Calculated properties

crystal & space group & theory & phonon free energy Fph(50 K) [meV per atom] & phonon free energy Fph(100 K) [meV per atom] & phonon free energy Fph(200 K) [meV per atom] & phonon free energy Fph(298 K) [meV per atom] & phonon free energy Fph(600 K) [meV per atom] & phonon free energy Fph(1000 K) [meV per atom] \\
\hline
Sn2NaCl5 & Pnnm, #58 & r2SCAN+rVV10 & 23 & 17 & -9 & -46 & -203 & -472 \\
Cs2NiFe(CN)6 (cesium nickel ferrocyanide) & Fm-3m, #225 & r²SCAN & 98 & 95 & 82 & 61 & -34 & -211 \\
ErCuS2 & Pnma & r²SCAN & 32 & 28 & 8 & -23 & -159 & -398 \\
PdSnF6 & P-31c & r²SCAN & 51 & 48 & 35 & 13 & -94 & -293 \\